DFT results

[rev-vdW-DF2] CCNH adsorbate on Pt(111): d(C_ads–Pt_surf), shortest = 1.98 Å, C–C bond length in the adsorbate = 1.40 Å, r(C–N) within the adsorbate = 1.24 Å, r(N–H) within the adsorbate = 1.02 Å